Simulation summary

the gas-phase ion-pair formation e⁻ + WO2(NH2) → WO(NH2)⁺ + O⁻ + e⁻ | B2GP-PLYP-D3(BJ)//ωB97X-D3(BJ) (remark: not checked against measurements; a ground state's spin is unsure) | 0 K thermochemical threshold energy: 13.84 eV
gas-phase dissociative electron attachment e⁻ + AlMeEt → AlMe + C2H5⁻ | r2SCAN-D4//ωB97X-D3(BJ) (remark: not checked against measurements) | 0 K thermochemical threshold energy: 2.17 eV
gas-phase dissociative ionization e⁻ + BMe(OH)2 → B(OH)2⁺ + CH3 + 2 e⁻ | B2GP-PLYP-D3(BJ)//ωB97X-D3(BJ) (remark: not checked against measurements) | 0 K thermochemical threshold energy: 11.14 eV
gas-phase dissociative ionization e⁻ + pyrazine → C4H3N2 (SMILES [c]1cnccn1) + H⁺ + 2 e⁻ | r2SCAN-D4//ωB97X-D3(BJ) | 0 K thermochemical threshold energy: 17.95 eV
gas-phase dissociative ionization e⁻ + cod → C8H11 (SMILES [CH]1/C=C\CC/C=C\C1) + H⁺ + 2 e⁻, parent molecule: 1,5-cyclooctadiene | CCSD(T)//ωB97X-D3(BJ) | 0 K thermochemical threshold energy: 17.24 eV
gas-phase dissociative ionization e⁻ + BMe2(SiCl3) → BMe(SiCl3)⁺ + CH3 + 2 e⁻ | CCSD(T)//ωB97X-D3(BJ) (remark: not checked against measurements) | 0 K thermochemical threshold energy: 11.31 eV
gas-phase DEA reaction SnF3(NH2) + e⁻ → SnF2(NH2) + F⁻ | CCSD(T)//ωB97X-D3(BJ) (remark: not checked against measurements) | 0 K thermochemical threshold energy: 1.43 eV
F-atom loss on electron ionization of gaseous AlH2F (products: AlH2⁺ + F + 2 e⁻) | ωB97M-V//ωB97X-D3(BJ) (remark: not checked against measurements) | 0 K thermochemical threshold energy: 13.79 eV
gas-phase dissociative electron attachment e⁻ + Ta(NtBu)H3 → TaH3⁻ + NtBu | PBE0-D3(BJ)//ωB97X-D3(BJ) (remark: not checked against measurements) | 0 K thermochemical threshold energy: 5.54 eV
gas-phase dissociative electron attachment e⁻ + Ru(allyl)2(CO) → Ru(allyl)(CO) + allyl⁻ | r2SCAN-D4//ωB97X-D3(BJ) (remark: not checked against measurements) | 0 K thermochemical threshold energy: 2.49 eV
gas-phase dissociative ionization e⁻ + TaEtCl2 → TaEtCl + Cl⁺ + 2 e⁻ | CCSD(T)//ωB97X-D3(BJ) (remark: not checked against measurements; a ground state's spin is unsure; spin-contaminated) | 0 K thermochemical threshold energy: 17.59 eV
neutral loss of NH2 on electron ionization of gaseous SiCl2(NH2) (products: SiCl2⁺ + NH2 + 2 e⁻) | r2SCAN-D4//ωB97X-D3(BJ) (remark: not checked against measurements) | 0 K thermochemical threshold energy: 12.22 eV
gas-phase dissociative electron attachment e⁻ + SiMeBr3 → SiBr3 + CH3⁻ | ωB97M-V//ωB97X-D3(BJ) (remark: not checked against measurements) | 0 K thermochemical threshold energy: 3.85 eV
the gas-phase dissociative electron attachment e⁻ + SiH(OEt)3 → SiH(OEt)2 + OEt⁻ | ωB97M-V//ωB97X-D3(BJ) (remark: not checked against measurements) | 0 K thermochemical threshold energy: 3.67 eV
gas-phase dissociative ionization e⁻ + nacnac → CH3NCCHC(CH3)NCH3⁺ + CH3 + 2 e⁻, parent molecule: the neutral radical of the N,N'-dimethyl-2,4-pentanediiminato ligand | r2SCAN-D4//ωB97X-D3(BJ) (remark: not checked against measurements) | 0 K thermochemical threshold energy: 8.81 eV
gas-phase dissociative ionization e⁻ + Ru(Me-amd)2(CO) → Ru(Me-amd)(CO)⁺ + Me-amd + 2 e⁻, Me-amd: N,N'-dimethylacetamidinato | r2SCAN-D4//ωB97X-D3(BJ) (remark: not checked against measurements) | 0 K thermochemical threshold energy: 9.97 eV
the gas-phase ion-pair formation e⁻ + AlCl(NCO) → Al(NCO)⁺ + Cl⁻ + e⁻ | CCSD(T)//ωB97X-D3(BJ) (remark: not checked against measurements) | 0 K thermochemical threshold energy: 8.63 eV
reaction SiF3(NH2)(g) + e⁻ → SiF3(g) + NH2⁺(g) + 2e⁻ | CCSD(T)//ωB97X-D3(BJ) (remark: not checked against measurements) | 0 K thermochemical threshold energy: 16.24 eV
gas-phase dissociative electron attachment e⁻ + c-C4F6 → C4F5⁻ (SMILES F[C]1C(F)=C(F)C1(F)F) + F, parent molecule: hexafluorocyclobutene | r2SCAN-D4//ωB97X-D3(BJ) (remark: not checked against measurements) | 0 K thermochemical threshold energy: 2.72 eV
gas-phase dissociative ionization e⁻ + Ta(NtBu)H3 → TaH3 + NtBu⁺ (rearranged) + 2 e⁻ | r2SCAN-D4//ωB97X-D3(BJ) (remark: not checked against measurements) | 0 K thermochemical threshold energy: 12.39 eV
gas-phase dissociative ionization e⁻ + SnMe3(CH2tBu) → SnMe3 + CH2tBu⁺ (rearranged) + 2 e⁻ | PBE0-D3(BJ)//ωB97X-D3(BJ) (remark: not checked against measurements) | 0 K thermochemical threshold energy: 9.19 eV
reaction Mo(C4H6)(CO)(g) + e⁻ → Mo(C4H6)(g) + CO⁺(g) + 2e⁻, ligand: butadiene | B2GP-PLYP-D3(BJ)//ωB97X-D3(BJ) (remark: not checked against measurements; a ground state's spin is unsure) | 0 K thermochemical threshold energy: 16.41 eV
the gas-phase dissociative ionization e⁻ + Ru(CO)4 → Ru(CO)3 + CO⁺ + 2 e⁻ | r2SCAN-D4//ωB97X-D3(BJ) (remark: not checked against measurements) | 0 K thermochemical threshold energy: 15.72 eV
the gas-phase dissociative electron attachment e⁻ + Zr(O)H → ZrH + O⁻ | r2SCAN-D4//ωB97X-D3(BJ) (remark: not checked against measurements; a ground state's spin is unsure) | 0 K thermochemical threshold energy: 6.38 eV